Q: What does PBEsol give for a Si atom occupying an Al lattice site (site 2 of 2) in Ag3CuAl2 (P3m1, No. 156) (1 in 8)?
A: The density of states within about 0.4 eV of the Fermi level is 0.315 states/eV per atom.

Task: estimate the HSE06 result for a neutral vacancy on the Pt sublattice (5-fold site) in Zr2Pt3NiSi4 (P-4m2, No. 115) (40-atom cell).
Answer: density of states within about 0.4 eV of the Fermi level 0.296 states/eV per atom

Task: estimate the PBEsol result for a Li atom occupying an Ag lattice site (site 2 of 2) in AuAg2GeSe4 (I-4, No. 82) (1 in 8).
Answer: density of states within about 0.4 eV of the Fermi level 0.474 states/eV per atom

Task: estimate the SOGGA result for a (11-20) slab of Y2ScN3 (P-3m1, No. 164) (6.7 Å film).
Answer: computed band gap 1.05 eV